DFT results

PBE predicts that Hf_Ti in Ti2ZrN3 (C2/m) (1/10 substitution) has a lattice constant a of 5.395 Å, a lattice constant b of 9.343 Å, a lattice constant c of 3.110 Å, a mean distance from the doped site to its 6 nearest neighbours of 2.210 Å and a change in volume per atom of 1.429 %.